PtPd2Ag6 in C2/m, No. 12
functional: r2SCAN meta-GGA
min. internuclear distance: 2.819 Å

Au3Ag2In2 in C2/m, No. 12
functional: DFT (PBEsol)
min. internuclear distance: 2.763 Å